DFT results

[PBEsol+DMFT] CrFeAs (space group P-62m), Ni substituting for Cr, 1 in 9 (remark: not the ground state): largest paramagnetic-state d-shell local moment at long times = 2.529 μB, max. instantaneous d moment = 3.030 μB
[PBEsol+DMFT] rhombohedral CaMnIn4S8 (space group R3m), Ti at the In position (Ti_In) (4-fold site), 1 in every 8 substituted (remark: not the ground state): largest paramagnetic-state d-shell local moment at long times = 4.514 μB, max. instantaneous d moment = 4.556 μB
[PBEsol+DMFT] monoclinic ZrFe5Ga7 (space group Cm): largest paramagnetic-state d-shell local moment at long times = 1.694 μB, max. instantaneous d moment = 2.272 μB
[PBEsol+DMFT] rock-salt HfC (space group Fm-3m), Pd substituting for Hf, 25% Pd: largest paramagnetic-state d-shell local moment at long times = 0.042 μB, max. instantaneous d moment = 0.981 μB
[PBEsol+DMFT] Hf2CrSi2 (space group P4/mbm): largest paramagnetic-state d-shell local moment at long times = 0.750 μB, max. instantaneous d moment = 2.140 μB
[PBEsol+DMFT] perovskite YTiO3: largest paramagnetic-state d-shell local moment at long times = 0.874 μB, max. instantaneous d moment = 1.331 μB
[PBEsol+DMFT] trigonal Mn2Ga2S5 (space group P-3m1) (remark: not the ground state): largest paramagnetic-state d-shell local moment at long times = 4.758 μB, max. instantaneous d moment = 4.784 μB
[PBEsol+DMFT] rhombohedral Ti2Pd2Sn(10-11) slab (space group R-3m), d_slab = 3.7 Å: largest paramagnetic-state d-shell local moment at long times = 0.644 μB, max. instantaneous d moment = 1.764 μB, quasiparticle mass enhancement 1/Z = 1.495
[PBEsol+DMFT] trigonal Mg2VI6 (space group P-31m), 2D sheet, 1L nanosheet: largest paramagnetic-state d-shell local moment at long times = 3.016 μB, max. instantaneous d moment = 3.103 μB
[PBEsol+DMFT] cubic TiAg2Al (space group Fm-3m): largest paramagnetic-state d-shell local moment at long times = 0.288 μB, max. instantaneous d moment = 1.716 μB, quasiparticle mass enhancement 1/Z = 1.265
[PBEsol+DMFT] orthorhombic IrPt2NiAl4 (space group Fmm2): largest paramagnetic-state d-shell local moment at long times = 0.073 μB, max. instantaneous d moment = 0.930 μB, quasiparticle mass enhancement 1/Z = 1.075
[PBEsol+DMFT] Fe2Co3PdPt (space group Cm): largest paramagnetic-state d-shell local moment at long times = 2.228 μB, max. instantaneous d moment = 2.606 μB
[PBEsol+DMFT] monoclinic HfZr3Ti4N4 (space group Pm), neutral vacancy on the N sublattice (V_N) (next to 5 Ti and 1 Zr), 24-atom simulation cell: largest paramagnetic-state d-shell local moment at long times = 0.119 μB, max. instantaneous d moment = 1.564 μB
[PBEsol+DMFT] CaMn2Bi2 (space group P21/m), (010) surface, 6.1 Å film (remark: not the ground state): largest paramagnetic-state d-shell local moment at long times = 3.756 μB, max. instantaneous d moment = 3.853 μB
[PBEsol+DMFT] orthorhombic MnRh6Al5(010) slab (space group Cmmm), d_slab = 6.3 Å: largest paramagnetic-state d-shell local moment at long times = 3.862 μB, max. instantaneous d moment = 3.987 μB
[PBEsol+DMFT] tetragonal CrCoNi2S4 (space group P-42m): largest paramagnetic-state d-shell local moment at long times = 1.048 μB, max. instantaneous d moment = 1.939 μB, quasiparticle mass enhancement 1/Z = 1.984